DFT results

* process WF<sub>5</sub>(NH<sub>2</sub>)(g) + e⁻ → WF<sub>4</sub>(NH<sub>2</sub>)(g) + F⁺(g) + 2e⁻: ωB97M-V//ωB97X-D3(BJ) (remark: not checked against measurements) reaction threshold energy from thermochemistry at 0 K 21.70 eV
* gas-phase ion-pair formation e⁻ + BH(NHMe)2 → B(NHMe)2⁺ + H⁻ + e⁻: ωB97M-V//ωB97X-D3(BJ) (remark: not checked against measurements) reaction threshold energy from thermochemistry at 0 K 9.10 eV